Computed values

We ran RPBE//rev-vdW-DF2 on the reaction Ir(cyclo[CCHCHCHCH])(cod)* → Ir(cod)* + cyclo[CCHCHCHCH]* on Ir(211) (cod: 1,5-cyclooctadiene) (remark: no saddle, and the path may rise further) and found that its energy barrier of the proposed pathway from the adsorbed reactant is 0.50 eV.

We ran LC-ωPBE on a twofold-coordinated N with a dangling bond (bonded to two Si) near the Si3N4/Si(001) interface (4.4 Å into the amorphous Si3N4 from interface 1, total charge 0, reaction: N• + H2 → N-H + H) (remark: one path at one site in one model; the products have a lower arrangement; not checked against measurements) and found that its E_a,rev is 0.72 eV.

When Ga–As bond cleavage in Ga(OH)2(H2O)-AsH2 (a cluster model of GaAs) by H3PO4 in aqueous solution (1 M etchant, 6 more waters treated explicitly, bond from the metal to the incoming group forms first) is calculated with r2SCAN-D4/SMD//B3LYP-D4 (remark: this method missed its lab check; the metal has fewer neighbors than in many solids, so may react far more easily than its film; the metal may hold too few waters; ωB97M-V's barriers on metals are below measured ones), the activation free energy at 25 °C (largest rise from the reactants or any earlier minimum) is 67.1 kJ/mol and the per-bond log10 TST rate (rate in s⁻¹) for 1 M etchant at T = 25 °C is 1.0.

When Cu occupying one In site near the interface between (001)-oriented bixbyite In2O3 and an amorphous Al2O3 overlayer (3.7 Å deep in bixbyite-phase In2O3, relative to interface 1) is calculated with HISS (remark: one site in one model; the same calculation in HSE06 missed its lab check), the ε(0/-1) relative to the valence band maximum of bixbyite In2O3 is 1.48 eV.

When rock-salt MgO with 4 Be for Mg in 16 formula units (one quasi-random cell, (111) film at -1% biaxial strain, space group P1, pseudocubic axes a ≤ b ≤ c, single domain at 0 K and fixed strain) is calculated with DFT (PBEsol) (remark: not checked against measurements; for one orientation of the dopants; r2SCAN+rVV10 misses the rise in permittivity seen in real (Be,Mg)O films), the effective dielectric constant perpendicular to the film plane over a ±1 MV/cm field range is 9.42, the electric-field-induced polarisation normal to the film plane at 1 MV/cm is 0.75 μC/cm² and the stored energy density U (E = 1 MV/cm, out of plane) is 0.37 J/cm³.

We ran ωB97M-V//r2SCAN+rVV10 on the reaction O-H* + Ru(tmm)(CO)3 → O-Ru(CO)3(tmm·H)* (Ru(tmm)(CO)3 = tricarbonyl(trimethylenemethane)ruthenium) on dehydrated surface of amorphous SiO2 bearing strained, exposed Si centers and 1.4 free OH groups per square nanometer (slab cell with a surface area of 1.45 nm²) (remark: not checked against measurements; one patch of a glass that a learned potential made; the slab has a lower form) and found that its ΔE, separated reactants → adsorbed products is -0.92 eV.

We ran ωB97M-V//ωB97X-D3(BJ) on the gas-phase abstraction Nb((CH3)3CN)(N(CH3)2)3 + H → Nb(CH3C(CH2)(CH3)N)(N(CH3)2)3 + H2 (remark: this method missed its lab check on activation energies) and found that its activation enthalpy ΔH‡ at 298 K for the doublet pathway from isolated reactants is 42.2 kJ/mol.

When a surface O atom (bonded to 2 Zr, and to Cl of the adsorbate; 0.1 Å above the adsorbate-free surface's top heavy atom) beside reacted Cl2 (split into Cl (on O) and Cl (on Zr)) on clean monoclinic ZrO2(-111) surface (coverage 0.75 × 10¹⁴ cm⁻²) is calculated with r2SCAN ΔSCF on r2SCAN+rVV10 geometries (remark: its lab check passed, but had no case like this; other products may be lower; less sure, as electrons probably drifted into a level that the hole pulls down), the oxygen 1s ionisation energy referred to the adsorbate-free surface's vacuum level after calibration against a single measured line is 537.34 eV, the oxygen 1s core-electron binding energy shift (ΔCEBE) from the same level in the substrate is 2.19 eV and the final-state (screening) contribution to the O 1s binding energy shift from the substrate line is 0.66 eV.

When Fe on Ga's site next to a vacancy of Ga in wurtzite GaN in P63mc (charge -3, spin 5/2, about C1 symmetry) is calculated with r2SCAN on HSE06 geometries, the integrated spin density summed over all Fe sites is 3.93 electrons, the integrated spin density summed over all Ga sites is 0.13 electrons and the integrated spin density summed over all N sites is 0.94 electrons.

When dissociative electron capture by gaseous SiFBrI2 to give SiBrI2⁻ and atomic fluorine is calculated with PBE0-D3(BJ)//ωB97X-D3(BJ) (remark: not checked against measurements), the thermochemical threshold at 0 K is 2.87 eV.

We ran HSE06 hybrid DFT on Ca_C in cubic diamond (carbon) and found that its nearest-neighbor Ca-C distance (charge state -1) is 1.88 Å, its Ca displacement from the ideal lattice site, charge state -1 is 0.36 Å, its nearest-neighbor Ca-C distance (charge state -2) is 1.93 Å and its Ca displacement from the ideal lattice site, charge state -2 is 0.14 Å.

When a surface O atom (bonded to 3 Hf, and to Mo of the adsorbate; 1.1 Å below the adsorbate-free surface's top heavy atom) beside the adsorbed product of the step O-H* + MoF6 → O-MoF5* + HF on hydroxylated (-111) surface of monoclinic HfO2 with 2.3 terminal and 2.3 bridging OH groups per nm² (coverage 0.76 × 10¹⁴ cm⁻²) is calculated with r2SCAN+rVV10 (remark: the product may have lower forms), the minimum bond distance r_min(O–Hf) is 2.15 Å, the longest O–Hf bond is 2.50 Å and the O(surface)-Mo(adsorbate) bond distance is 2.03 Å.

We ran r2SCAN+rVV10 on P21/c-phase ZrO2 with 3.12% of cation sites Y, 3.12% of cation sites Ga and 1.56% of O sites vacant to compensate charge (fully relaxed Zr30YGaO63 supercell, one special quasi-random structure) (remark: not checked against measurements) and found that its ΔE relative to the polar Pca2_1 phase is -27.9 meV per formula unit.

When the unimolecular decomposition of SeOF4(g) to SeF4(g) and O(g) is calculated with ωB97M-V//ωB97X-D3(BJ) (remark: not checked against measurements), the dissociation energy at 0 K is 1.74 eV.

We ran RPBE//rev-vdW-DF2 on CH2OH* dissociation into CHOH* and H* on the Si-terminated C49-TiSi2(021) surface (a < c < b) and found that its E_a from the adsorbed reactant is 1.17 eV.

When Cu_Si in orthorhombic Si2N2O (disilicon dinitride oxide) in No. 36 (charge +1, spin 2, about C1 symmetry, nucleus: Si with 1 O at 1.61 Å and 3 N at 1.70 to 1.76 Å, 3.0 Å from the atom with the most spin) is calculated with HSE06 hybrid DFT (remark: the isotropic part lacks core polarization), the isotropic part of the ²⁹Si hyperfine tensor is 7.88 MHz and the ²⁹Si anisotropic hyperfine parameter b (with A∥ = a + 2b) is 0.18 MHz.